| Formula | Symmetry | System | Theory | Formation energy E<sub>f</sub> [eV] |
|---|---|---|---|---|
| ordered Ga<sub>0.5</sub>Al<sub>0.5</sub>P | R3m | neutral Ga monovacancy, 28-atom cell, chemical potentials of the pure elements | DFT-PBE | 4.58 |